Computed values

| Compound | Case | Theory | Remark | Segregation energy from a substitutional site in bulk Cu (negative if bound) (most stable site) [eV] |
|---|---|---|---|---|
| Co dopant at the fcc-Cu Σ27[1$\bar{1}$0](115) STGB | 1.00 nm² per solute atom | r2SCAN | this method missed its lab check | -0.02 |